Calculated properties

Task: estimate the PBE result for Hf2Co3Al (P63/mmc, #194).
Answer: maximum atom-resolved spin moment 0.000 μB